Calculated properties

Calculations on Co2 Fe1 Ni9 [No. 123] (at a pressure of 4 GPa) with MS-B86bl yield an average DOS within approximately ±0.4 eV of the Fermi level of 0.920 states/eV per atom, a spin polarisation near the Fermi level of -67.71 % and a highest spin moment of any atom of 3.032 Bohr magnetons.
With HISS, we obtain for Ge4 Hf1 V6 Zr1 [No. 38] (-1.2% biaxial strain parallel to (001)) (remark: doubtful: the average over energy may be far from the value at the Fermi level itself, and can even change the other way) an average DOS within approximately ±0.4 eV of the Fermi level of 0.252 states/eV per atom.
With PBEsol, we obtain for Al12 Nb1 Ti3 [No. 229] an average DOS within approximately ±0.4 eV of the Fermi level of 0.585 states/eV per atom.
With AM05, we obtain for Cr1 Mo1 N4 V2 [No. 156] (P3m1-ordered, unlike-pair fraction 4%) an average DOS within approximately ±0.4 eV of the Fermi level of 0.438 states/eV per atom.
With HSE06+D3(BJ), we obtain for Mo3 Nb1 Se6 Te2 [No. 156] (at a pressure of 6 GPa) an average DOS within approximately ±0.4 eV of the Fermi level of 0.225 states/eV per atom.
With optB86b-vdW, we obtain for N1 Ta8 [No. 136] an average DOS within approximately ±0.4 eV of the Fermi level of 0.797 states/eV per atom.
With LDA, we obtain for Ge6 Si1 Sn5 [No. 156] (-3% biaxial strain parallel to (0001), zero out-of-plane strain) an average DOS within approximately ±0.4 eV of the Fermi level of 0.085 states/eV per atom.
Calculations on C1 Nb1 Ti1 [No. 160] with PBEsol yield an average DOS within approximately ±0.4 eV of the Fermi level of 0.721 states/eV per atom.
Calculations on Au4 In3 Sb2 Sn3 [No. 160] (+1% biaxial strain parallel to (0001)) with optB88-vdW yield an average DOS within approximately ±0.4 eV of the Fermi level of 0.438 states/eV per atom.
Calculations on Al8 Ir1 Rh5 [No. 10] (+1.5% biaxial strain parallel to (001), zero out-of-plane strain) with PBEsol yield an average DOS within approximately ±0.4 eV of the Fermi level of 0.440 states/eV per atom, an energy relative to the unstrained structure of 7.741 meV per atom and a half-trace of the in-plane stress tensor (compression negative) of 5.472 GPa.
Calculations on S4 Se4 Sn1 Zr3 [No. 156] with r²SCAN+D3(BJ) yield an average DOS within approximately ±0.4 eV of the Fermi level of 0.136 states/eV per atom.
Calculations on MnIr3 [Cmcm] with HSE06 yield an average DOS within approximately ±0.4 eV of the Fermi level of 0.631 states/eV per atom and a highest spin moment of any atom of 3.815 Bohr magnetons.